| Compound | Space group | Case | Method | Remark | Result | experimental value |
|---|---|---|---|---|---|---|
| MgWO4 | Cmcm | - | LAK | doubtful: it includes the strain energy of another functional's geometry | E_f -2.7 eV per atom | MgWO4 (P2/c): formation enthalpy = -1516 kJ/mol, or -2.619 eV/atom (298 K) |
| orthorhombic PtIr₂Al₆ | Pmmm, no. 47 | (001) biaxial strain, ε = -0.5% | PBE | - | computed energy gap 0.0 eV | - |